DFT results

Within CCSD(T)//ωB97X-D3(BJ), the gas-phase dissociative electron attachment e⁻ + InMe(CF3) → InMe + CF3⁻ (remark: not checked against measurements) is found to have a thermochemical threshold energy at 0 K of -0.63 eV. Within r2SCAN-D4//ωB97X-D3(BJ), the gas-phase ion-pair formation e⁻ + Ru(cod)(CO)3 → Ru(CO)3⁻ + cod⁺ + e⁻ (cod: 1,5-cyclooctadiene) (remark: not checked against measurements) is found to have a thermochemical threshold energy at 0 K of 8.76 eV. the gas-phase ion-pair formation e⁻ + BCl3(SMe2) → BCl2(SMe2)⁺ + Cl⁻ + e⁻ was studied in r2SCAN-D4//ωB97X-D3(BJ) (remark: not checked against measurements), where its thermochemical threshold energy at 0 K equals 6.68 eV. Within PBE0-D3(BJ)//ωB97X-D3(BJ), the gas-phase dissociative ionization e⁻ + Ir(Me-amd)(cod) → Ir(cod) + Me-amd⁺ (rearranged) + 2 e⁻ (Me-amd: N,N'-dimethylacetamidinato, cod: 1,5-cyclooctadiene) (remark: not checked against measurements) is found to have a thermochemical threshold energy at 0 K of 12.92 eV. AsF₂⁺ formation from gas-phase AsF₂Cl (e⁻ + AsF₂Cl → AsF₂⁺ + Cl + 2e⁻) was studied in r2SCAN-D4//ωB97X-D3(BJ) (remark: not checked against measurements), where its thermochemical threshold energy at 0 K equals 12.68 eV. the gas-phase dissociative ionization e⁻ + SiCl2(NCMe) → SiCl2⁺ + MeCN + 2 e⁻ (NCMe: acetonitrile) was studied in PBE0-D3(BJ)//ωB97X-D3(BJ) (remark: not checked against measurements), where its thermochemical threshold energy at 0 K equals 9.97 eV. Within B2GP-PLYP-D3(BJ)//ωB97X-D3(BJ), the gas-phase dissociative electron attachment e⁻ + nBu → nPr⁻ + CH2 (parent molecule: butyl radical) (remark: not checked against measurements) is found to have a thermochemical threshold energy at 0 K of 4.25 eV. the B(SiH₃)Cl + Cl⁺ + 2e⁻ channel in the electron ionization of gas-phase B(SiH₃)Cl₂ was studied in CCSD(T)//ωB97X-D3(BJ) (remark: not checked against measurements), where its thermochemical threshold energy at 0 K equals 17.93 eV. Within ωB97M-V//ωB97X-D3(BJ), the gas-phase dissociative ionization e⁻ + InMe(OSiMe3) → InMe + OSiMe3⁺ (rearranged) + 2 e⁻ (remark: not checked against measurements) is found to have a thermochemical threshold energy at 0 K of 8.59 eV. Within r2SCAN-D4//ωB97X-D3(BJ), the gas-phase ion-pair formation e⁻ + Zr(NMe2)2(OH) → Zr(NMe2)2⁺ + OH⁻ + e⁻ (remark: not checked against measurements) is found to have a thermochemical threshold energy at 0 K of 9.32 eV. Within ωB97M-V//ωB97X-D3(BJ), the gas-phase dissociative ionization e⁻ + AlMeBr2 → AlBr2 + CH3⁺ + 2 e⁻ (remark: not checked against measurements) is found to have a thermochemical threshold energy at 0 K of 13.31 eV. the gas-phase dissociative electron attachment e⁻ + RuCp(SiH3)(CO) → RuCp(SiH3)⁻ + CO was studied in B2GP-PLYP-D3(BJ)//ωB97X-D3(BJ) (remark: not checked against measurements; a ground state's spin is unsure; spin-contaminated), where its thermochemical threshold energy at 0 K equals 2.20 eV. Within CCSD(T)//ωB97X-D3(BJ), the gas-phase dissociative electron attachment e⁻ + TiF(OH)3 → Ti(OH)3⁻ + F (remark: not checked against measurements) is found to have a thermochemical threshold energy at 0 K of 5.54 eV. Within PBE0-D3(BJ)//ωB97X-D3(BJ), the gas-phase DEA pathway of SiCl(NH₃) with SiCl⁻ as the ionic fragment and NH₃ as the neutral fragment (remark: not checked against measurements) is found to have a thermochemical threshold energy at 0 K of -0.34 eV. the gas-phase dissociative ionization e⁻ + Zr(NMe2)(OH) → Zr(NMe2)⁺ (rearranged) + OH + 2 e⁻ was studied in r2SCAN-D4//ωB97X-D3(BJ) (remark: not checked against measurements; a ground state's spin is unsure), where its thermochemical threshold energy at 0 K equals 10.98 eV. Within CCSD(T)//ωB97X-D3(BJ), the ZrF(OH) + F⁺ + 2e⁻ channel in the electron ionization of gas-phase ZrF₂(OH) (remark: not checked against measurements; a ground state's spin is unsure) is found to have a thermochemical threshold energy at 0 K of 24.32 eV.